Simulation summary

Within HSE06 on r2SCAN geometries, an O atom (bonded to 1 In and 2 Ga; 3.05 Å from the defect) at an O vacancy (charge +2; the missing O was bonded to 2 In, 1 Ga and 1 Zn; nearest metals Ga at 2.1 Å, In at 2.3 Å, Zn at 2.6 Å, In at 3.1 Å and Zn at 3.3 Å) in amorphous In-Ga-Zn-O (In:Ga:Zn = 1:2:1) (remark: such values missed their lab check; a learned potential made the glass) is found to have a ¹⁷O quadrupolar coupling constant C_Q of 5.90 MHz. Within LAK on r2SCAN geometries, an O atom (bonded to 1 In and 3 Zn; 3.11 Å from the defect) at interstitial H (charge -1; as a hydroxyl; nearest metals Zn at 2.3 Å, Zn at 2.4 Å, In at 2.8 Å, Zn at 3.0 Å and In at 3.0 Å) in amorphous InZnO_x (In/Zn = 1/2) (remark: such values missed their lab check; a learned potential made the glass; it may ionize in a larger cell; metals trap two of the electrons, and in HSE06 such forms are almost never as stable as charge +1) is found to have a ¹⁷O quadrupolar coupling constant C_Q of 1.97 MHz. An O atom (bonded to 1 In and 2 Ga; to 2 In and 1 Ga without the defect; 3.46 Å from the defect) at interstitial H (charge -1; as a hydroxyl; nearest metals Ga at 2.4 Å, In at 2.6 Å, Ga at 2.6 Å, Ga at 2.9 Å and In at 3.2 Å) in amorphous InGaO_x (In/Ga = 1/5) was studied in LAK on r2SCAN geometries (remark: such values missed their lab check; a learned potential made the glass; metals trap two of the electrons, and in HSE06 such forms are almost never as stable as charge +1; includes a lasting rearrangement of the glass), where its ¹⁷O quadrupolar coupling constant C_Q equals 3.33 MHz. Within HSE06 on r2SCAN geometries, an O atom (bonded to 1 In and 3 Zn at 1.96 to 2.11 Å) in amorphous In-Ga-Zn-O (In:Ga:Zn = 5:1:3) (melt-quench model no. 6, without defects) (remark: such values missed their lab check; a learned potential made the glass) is found to have a ¹⁷O quadrupolar coupling constant C_Q of 2.58 MHz. Within HSE06 on r2SCAN geometries, an O atom (bonded to 2 In and 2 Ga; 3.24 Å from the defect) at an O vacancy holding one H (charge +1; as H on metal; the missing O was bonded to 3 In and 1 Ga; nearest metals In at 2.1 Å, Ga at 2.2 Å, In at 2.2 Å, In at 2.5 Å and In at 3.4 Å) in amorphous InGaO_x (In/Ga = 3/1) (remark: such values missed their lab check; a learned potential made the glass) is found to have a ¹⁷O quadrupolar coupling constant C_Q of 1.05 MHz. An O atom (of a hydroxyl; neighbours Zn at 2.02 Å (which has 4 O), In at 2.11 Å (6 O); H at 0.973 Å; 0.97 Å from the defect) at interstitial H (charge -1; as a hydroxyl; nearest metals Zn at 2.6 Å, Ga at 2.7 Å, In at 2.7 Å, In at 2.7 Å and Zn at 3.1 Å) in amorphous In-Ga-Zn-O (In:Ga:Zn = 2:1:1) was studied in r²SCAN (remark: such values missed their lab check; a learned potential made the glass; it may ionize in a larger cell; metals trap two of the electrons, and in HSE06 such forms are almost never as stable as charge +1; the sign means little, as η is near 1), where its ¹⁷O quadrupolar coupling constant C_Q equals 6.20 MHz and its electric field gradient asymmetry parameter equals 0.98. Within HSE06 on r2SCAN geometries, an O atom (bonded to 1 In and 3 Zn at 1.96 to 2.18 Å) in amorphous InZnO_x (In/Zn = 1/3) (melt-quench model no. 7, without defects) (remark: such values missed their lab check; a learned potential made the glass) is found to have a ¹⁷O quadrupolar coupling constant C_Q of -2.31 MHz. An O atom (bonded to 1 In and 2 Ga; 3.72 Å from the defect) at interstitial H (charge +1; as a hydroxyl; nearest metals Ga at 2.4 Å, Ga at 2.5 Å, Ga at 3.2 Å, Ga at 3.2 Å and In at 3.5 Å) in amorphous In-Ga-Zn-O (In:Ga:Zn = 2:3:1) was studied in HSE06 on r2SCAN geometries (remark: such values missed their lab check; a learned potential made the glass; includes a lasting rearrangement of the glass), where its ¹⁷O quadrupolar coupling constant C_Q equals 6.14 MHz. An O atom (bonded to 4 Zn; 3.14 Å from the defect) at interstitial H (charge +1; as a hydroxyl; nearest metals Zn at 2.3 Å, Zn at 2.4 Å, Zn at 2.6 Å, Zn at 2.7 Å and Zn at 2.8 Å) in amorphous InZnO_x (In/Zn = 1/5) was studied in HSE06 on r2SCAN geometries (remark: such values missed their lab check; a learned potential made the glass; includes a lasting rearrangement of the glass), where its ¹⁷O quadrupolar coupling constant C_Q equals -3.40 MHz. Within HSE06 on r2SCAN geometries, an O atom (bonded to 2 Ga and 1 Zn at 1.86 to 1.96 Å) in amorphous InGaZnO4 (cooled at 3 K/ps) (defect-free, quenched sample 6) (remark: such values missed their lab check; a learned potential made the glass) is found to have a ¹⁷O quadrupolar coupling constant C_Q of 5.96 MHz. An O atom (bonded to 2 In and 1 Ga; to 2 In and 2 Ga without the defect; 3.14 Å from the defect) at an O vacancy (charge +2; the missing O was bonded to 1 In, 2 Ga and 1 Zn; nearest metals Zn at 2.4 Å, Ga at 2.5 Å, In at 2.8 Å, Ga at 2.9 Å and Ga at 3.5 Å) in amorphous In-Ga-Zn-O (In:Ga:Zn = 3:2:1) was studied in r²SCAN (remark: such values missed their lab check; a learned potential made the glass), where its ¹⁷O quadrupolar coupling constant C_Q equals 3.53 MHz and its electric field gradient asymmetry parameter equals 0.26. An O atom (bonded to 4 In; 2.69 Å from the defect) at an O vacancy holding one H (charge -1; as H on metal; the missing O was bonded to 4 In; nearest metals In at 2.0 Å, In at 2.4 Å, Zn at 2.6 Å, In at 2.8 Å and In at 2.8 Å) in amorphous In-Ga-Zn-O (In:Ga:Zn = 10:1:1) was studied in LAK on r2SCAN geometries (remark: such values missed their lab check; a learned potential made the glass; it may ionize in a larger cell; metals trap two of the electrons, and in HSE06 such forms are almost never as stable as charge +1; includes a lasting rearrangement of the glass; the sign means little, as η is near 1), where its ¹⁷O quadrupolar coupling constant C_Q equals -1.75 MHz. An O atom (bonded to 2 Ga and 1 Zn at 1.85 to 1.98 Å) in amorphous In-Ga-Zn-O (In:Ga:Zn = 4:1:1) (melt-quench model no. 5, without defects) was studied in r²SCAN (remark: such values missed their lab check; a learned potential made the glass), where its ¹⁷O quadrupolar coupling constant C_Q equals 5.77 MHz and its electric field gradient asymmetry parameter equals 0.05. An O atom (bonded to 1 In and 2 Ga; 3.94 Å from the defect) at interstitial H (charge -1; as H on metal; nearest metals In at 1.9 Å, In at 2.1 Å, Ga at 2.8 Å, In at 3.0 Å and Ga at 3.0 Å) in amorphous In-Ga-Zn-O (In:Ga:Zn = 1:4:1) was studied in LAK on r2SCAN geometries (remark: such values missed their lab check; a learned potential made the glass; usually not the lowest form at this charge), where its ¹⁷O quadrupolar coupling constant C_Q equals 5.61 MHz. An O atom (bonded to 3 In and 1 Zn; 3.83 Å from the defect) at an O vacancy (charge +2; the missing O was bonded to 3 In; nearest metals In at 2.2 Å, In at 2.4 Å, In at 2.7 Å, Zn at 2.9 Å and In at 3.4 Å) in amorphous InZnO_x (In/Zn = 5/1) was studied in r²SCAN (remark: such values missed their lab check; a learned potential made the glass), where its ¹⁷O quadrupolar coupling constant C_Q equals 2.21 MHz and its electric field gradient asymmetry parameter equals 0.52. An O atom (bonded to 4 In; 3.40 Å from the defect) at interstitial H (charge -1; as a hydroxyl; nearest metals Zn at 2.5 Å, Zn at 2.6 Å, Ga at 2.7 Å, In at 2.9 Å and Zn at 3.0 Å) in amorphous In-Ga-Zn-O (In:Ga:Zn = 1:1:2) was studied in HSE06 on r2SCAN geometries (remark: such values missed their lab check; a learned potential made the glass; metals trap two of the electrons, and in HSE06 such forms are almost never as stable as charge +1; includes a lasting rearrangement of the glass), where its ¹⁷O quadrupolar coupling constant C_Q equals -2.57 MHz. An O atom (bonded to 2 Ga and 2 Zn at 1.88 to 2.47 Å) in amorphous GaZnO_x (Ga/Zn = 1/1) (melt-quench model no. 7, without defects) was studied in r²SCAN (remark: such values missed their lab check; a learned potential made the glass), where its ¹⁷O quadrupolar coupling constant C_Q equals 3.56 MHz and its electric field gradient asymmetry parameter equals 0.65. Within HSE06 on r2SCAN geometries, an O atom (bonded to 3 In and 1 Zn at 1.90 to 2.25 Å) in amorphous InZnO_x (In/Zn = 2/1) (melt-quench model no. 6, without defects) (remark: such values missed their lab check; a learned potential made the glass) is found to have a ¹⁷O quadrupolar coupling constant C_Q of 1.84 MHz. Within HSE06 on r2SCAN geometries, an O atom (bonded to 3 In and 1 Zn at 2.00 to 2.59 Å) in amorphous In-Ga-Zn-O (In:Ga:Zn = 2:1:3) (melt-quench model no. 6, without defects) (remark: such values missed their lab check; a learned potential made the glass; the sign means little, as η is near 1) is found to have a ¹⁷O quadrupolar coupling constant C_Q of 3.19 MHz. An O atom (bonded to 4 In; 3.22 Å from the defect) at an O vacancy (charge +2; the missing O was bonded to 4 In; nearest metals In at 2.5 Å, In at 2.5 Å, In at 2.5 Å, In at 2.7 Å and In at 3.5 Å) in am-In2O3 was studied in LAK on r2SCAN geometries (remark: such values missed their lab check; a learned potential made the glass), where its ¹⁷O quadrupolar coupling constant C_Q equals 1.98 MHz. Within r²SCAN, an O atom (bonded to 2 In and 1 Zn; 3.50 Å from the defect) at an O vacancy (charge +2; the missing O was bonded to 2 In, 1 Ga and 1 Zn; nearest metals Zn at 2.3 Å, In at 2.5 Å, In at 2.7 Å, Ga at 2.9 Å and In at 3.1 Å) in amorphous In-Ga-Zn-O (In:Ga:Zn = 3:1:1) (remark: such values missed their lab check; a learned potential made the glass; the sign means little, as η is near 1) is found to have a ¹⁷O quadrupolar coupling constant C_Q of 3.52 MHz and an electric field gradient asymmetry parameter of 0.95. Within HSE06 on r2SCAN geometries, an O atom (bonded to 1 In and 2 Ga; 3.69 Å from the defect) at interstitial H (charge -1; as a hydroxyl; nearest metals Ga at 2.5 Å, In at 2.7 Å, Ga at 2.8 Å, Ga at 3.0 Å and In at 3.1 Å) in amorphous InGaO_x (In/Ga = 1/2) (remark: such values missed their lab check; a learned potential made the glass; metals trap two of the electrons, and in HSE06 such forms are almost never as stable as charge +1) is found to have a ¹⁷O quadrupolar coupling constant C_Q of 5.59 MHz. An O atom (neighbours Ga at 1.90 Å (which has 5 O), Zn at 1.95 Å (4 O), In at 2.13 Å (5 O), Zn at 2.48 Å (4 O); 2.6 Å from the defect) at an O vacancy holding two H (charge 0; as two H on metals; the missing O was bonded to 3 In and 1 Zn; nearest metals Zn at 2.3 Å, In at 2.3 Å, In at 2.4 Å, In at 2.5 Å and In at 3.0 Å) in amorphous In-Ga-Zn-O (In:Ga:Zn = 1:3:6) was studied in LAK on r2SCAN geometries (remark: such values missed their lab check; a learned potential made the glass), where its ¹⁷O quadrupolar coupling constant C_Q equals 2.87 MHz and its electric field gradient asymmetry parameter equals 0.19. An O atom (bonded to 2 In, 1 Ga and 1 Zn; to 1 In, 1 Ga and 1 Zn without the defect; 2.66 Å from the defect) at an O vacancy holding one H (charge -1; as H on metal; the missing O was bonded to 2 In and 1 Ga; nearest metals Ga at 1.6 Å, In at 1.6 Å, In at 2.8 Å, Ga at 3.2 Å and Zn at 3.5 Å) in amorphous In-Ga-Zn-O (In:Ga:Zn = 2:1:2) was studied in LAK on r2SCAN geometries (remark: such values missed their lab check; a learned potential made the glass; it may ionize in a larger cell; metals trap two of the electrons, and in HSE06 such forms are almost never as stable as charge +1), where its ¹⁷O quadrupolar coupling constant C_Q equals 1.09 MHz. Within LAK on r2SCAN geometries, an O atom (bonded to 2 In and 2 Zn; to 1 In and 2 Zn without the defect; 2.57 Å from the defect) at interstitial H (charge -1; as H on metal; nearest metals Zn at 1.7 Å, In at 1.9 Å, Zn at 2.2 Å, Zn at 3.3 Å and In at 3.5 Å) in amorphous In-Ga-Zn oxide (In:Ga:Zn = 5:1:6) (remark: such values missed their lab check; a learned potential made the glass; usually not the lowest form at this charge) is found to have a ¹⁷O quadrupolar coupling constant C_Q of 2.66 MHz. An O atom (bonded to 2 Ga and 1 Zn; 2.68 Å from the defect) at an O vacancy holding one H (charge -1; as H on metal; the missing O was bonded to 2 Ga and 1 Zn; nearest metals Ga at 1.6 Å, Zn at 1.8 Å, Ga at 3.1 Å, Zn at 3.4 Å and Ga at 3.5 Å) in amorphous GaZnO_x (Ga/Zn = 2/1) was studied in r²SCAN (remark: such values missed their lab check; a learned potential made the glass; metals trap two of the electrons), where its ¹⁷O quadrupolar coupling constant C_Q equals 3.84 MHz and its electric field gradient asymmetry parameter equals 0.70. Within HSE06 on r2SCAN geometries, an O atom (bonded to 3 Ga; 2.80 Å from the defect) at an O vacancy holding two H (charge 0; as two H on metals; the missing O was bonded to 3 Ga; nearest metals Ga at 1.9 Å, Ga at 2.2 Å, Ga at 2.6 Å, Ga at 2.7 Å and Ga at 2.9 Å) in am-Ga2O3 (remark: such values missed their lab check; a learned potential made the glass) is found to have a ¹⁷O quadrupolar coupling constant C_Q of 4.95 MHz. Within HSE06 on r2SCAN geometries, an O atom (bonded to 1 In and 2 Ga; 2.67 Å from the defect) at interstitial H (charge +1; as a hydroxyl; nearest metals In at 2.3 Å, In at 2.6 Å, In at 2.7 Å, In at 2.7 Å and Ga at 3.0 Å) in amorphous InGaO_x (In/Ga = 2/1) (remark: such values missed their lab check; a learned potential made the glass) is found to have a ¹⁷O quadrupolar coupling constant C_Q of 5.90 MHz. Within r²SCAN, an O atom (bonded to 3 In and 1 Zn; 3.60 Å from the defect) at an O vacancy (charge +2; the missing O was bonded to 2 In, 1 Ga and 1 Zn; nearest metals In at 2.1 Å, Zn at 2.3 Å, Ga at 2.5 Å, In at 2.7 Å and In at 3.4 Å) in amorphous In-Ga-Zn-O (In:Ga:Zn = 4:2:3) (remark: such values missed their lab check; a learned potential made the glass) is found to have a ¹⁷O quadrupolar coupling constant C_Q of -1.61 MHz and an electric field gradient asymmetry parameter of 0.70. An O atom (bonded to 1 Ga and 2 Zn; 2.82 Å from the defect) at an O vacancy with one H 2.3 Å away (charge -1; as H on metal; the missing O was bonded to 2 Ga and 1 Zn; the metals nearest to the vacant site are Ga at 1.6 Å, Ga at 1.8 Å, Zn at 2.5 Å, Zn at 2.9 Å and Zn at 3.3 Å) in amorphous GaZnO_x (Ga/Zn = 1/5) was studied in r²SCAN (remark: such values missed their lab check; a learned potential made the glass; metals trap two of the electrons, and in HSE06 such forms are almost never as stable as charge +1), where its ¹⁷O quadrupolar coupling constant C_Q equals 4.77 MHz and its electric field gradient asymmetry parameter equals 0.66. Within HSE06 on r2SCAN geometries, an O atom (neighbours Zn at 1.90 Å (which has 4 O), Zn at 1.96 Å (3 O), In at 2.05 Å (6 O), Zn at 2.29 Å (4 O); 2.52 Å from the defect) at an O vacancy with one H 2.3 Å away (charge -1; as H on metal; the missing O was bonded to 1 In and 3 Zn; the metals nearest to the vacant site are In at 1.9 Å, Zn at 2.0 Å, Zn at 2.2 Å, Zn at 2.2 Å and In at 3.0 Å) in amorphous InZnO_x (In/Zn = 1/1) (remark: such values missed their lab check; a learned potential made the glass; it may ionize in a larger cell; metals trap two of the electrons, and in HSE06 such forms are almost never as stable as charge +1) is found to have a ¹⁷O quadrupolar coupling constant C_Q of 2.00 MHz and an electric field gradient asymmetry parameter of 0.76. An O atom (bonded to 1 In and 2 Ga; 3.72 Å from the defect) (the lower in coupling of 2 such) at interstitial H (charge -1; as a hydroxyl; nearest metals In at 2.4 Å, Ga at 2.6 Å, In at 2.8 Å, Ga at 3.1 Å and Ga at 3.3 Å) in amorphous InGaO_x (In/Ga = 1/1) was studied in HSE06 on r2SCAN geometries (remark: such values missed their lab check; a learned potential made the glass; metals trap two of the electrons, and in HSE06 such forms are almost never as stable as charge +1), where its ¹⁷O quadrupolar coupling constant C_Q equals 4.28 MHz.